Calculated properties

NiCo3O8 in R-3m | r2SCAN+U+rVV10 | bulk elastic modulus 82 GPa